Calculated properties

Task: estimate the r2SCAN+rVV10 result for the (001) surface of Sr2Ga [C2/m].
Answer: surface energy γ 0.40 J/m2

Task: estimate the r2SCAN result for orthorhombic Nb7B4C4 [Immm, No. 71].
Answer: ρ_calc 7.51 g/cc, energy relative to competing phases -5 meV/atom, cohesive energy 7.42 eV/atom and D(E_F) 0.19 per eV per atom

Q: What does r2SCAN give for the (114) facet of scheelite-type barium molybdate(VI) [I41/a, No. 88]?
A: The surface energy γ is 0.53 J/m2.

Q: What does r2SCAN give for rhombohedral Rb2NaSO6H3 [R3, No. 146] (no spin)?
A: The ρ_calc is 3.51 g/cc and the cohesive energy is 3.56 eV/atom.

Q: What does r2SCAN give for tetragonal AuNa2(101) surface [I4/mcm, No. 140]?
A: The work function is 2.72 eV.

Q: What does r2SCAN+rVV10 give for orthorhombic WNb [Cmmm, No. 65]?
A: The modulus of rigidity (G) is 80 GPa and the modulus of elasticity in tension is 217 GPa.

Task: estimate the r2SCAN+rVV10 result for tetragonal Ti3Te2 [I4/mmm, No. 139].
Answer: B_0 50 GPa

Q: What does r2SCAN give for Ba2P2TeO9 [P-1]?
A: The E_f is -2.61 eV/atom.

Q: What does HSE06 with spin-orbit coupling where it matters, at 300 K give for tetragonal In2Se2S [I41md, No. 109] (carriers: electrons)?
A: The conduction-band DOS effective mass from HSE06 is 0.25 m_0.

Q: What does r2SCAN+rVV10 give for Cu4TeSe3 [Pmn21]?
A: The V/N is 20.9 Å3/atom.

Task: estimate the PBEsol result for rhombohedral ZrUC2 [R-3m, No. 166].
Answer: net spin moment 0.00 μB/atom

Task: estimate the DD-RSH-CAM result for monoclinic Al10MgO16 [Cm, No. 8].
Answer: calculated electronic band gap 8.19 eV